Computed values

Task: estimate the r2SCANh result for Al2SiTe in I-42d.
Answer: calculated least direct gap 1.70 eV, density 3.31 g/cm³ and energy above competing phases 33 meV/atom

Q: What does r2SCAN+rVV10 give for Bi$_3$O$_7$V in P$\bar{1}$, triclinic?
A: The calculated least direct gap is 2.75 eV.

Q: What does HSE06 give for Ca$_2$O$_6$RuY in Pc, monoclinic?
A: The calculated least direct gap is 2.93 eV.

Task: estimate the HSE06 result for GeSe$_2$Sn in Pm, monoclinic.
Answer: calculated least direct gap 0.05 eV